Q: What does PET-MAD-S 1.6+D3(BJ) (machine-learned potential) give for KMg4Sb3 [R-3m]?
A: The Hill-averaged shear modulus GH is 21.59 GPa, the polycrystalline Young's modulus (Hill) is 52.89 GPa, the stiffness matrix element C11 is 67.46 GPa, the stiffness matrix element C12 is 25.68 GPa, the stiffness matrix element C13 is 14.48 GPa and the stiffness matrix element C33 is 50.25 GPa.

Task: estimate the DFT (PBEsol) result for CsKAg2O4 [C2].
Answer: Hill-averaged shear modulus GH 9.60 GPa, polycrystalline Young's modulus (Hill) 25.28 GPa, Γ-point frequency of the computational cell's topmost phonon branch 588.2 cm^-1, ΔH_mix relative to CsAgO2 (C2/c) and KAgO2 (C2/c) 15.70 meV per atom, Hill-averaged Poisson ratio 0.316 and isotropic aggregate VP 2.919 km s⁻¹

Task: estimate the MACE-MPA-0 (machine-learned potential) result for PbZn3TeSe2S [Pm].
Answer: Hill-averaged shear modulus GH 11.14 GPa, polycrystalline Young's modulus (Hill) 30.55 GPa, Γ-point frequency of the computational cell's topmost phonon branch 271.1 cm^-1, ΔH_mix relative to PbZn3TeSe3 (Pm) and PbZn3TeS3 (Pm) -7.934 meV per atom, Hill-averaged Poisson ratio 0.371 and isotropic aggregate VP 3.152 km s⁻¹

Q: What does PET-MAD-S 1.6 (machine-learned potential) give for CaMg2P2 [P-3m1]?
A: The Hill-averaged shear modulus GH is 45.83 GPa, the polycrystalline Young's modulus (Hill) is 108.1 GPa, the stiffness matrix element C11 is 124.8 GPa, the stiffness matrix element C12 is 32.93 GPa, the stiffness matrix element C13 is 25.29 GPa and the stiffness matrix element C33 is 95.46 GPa.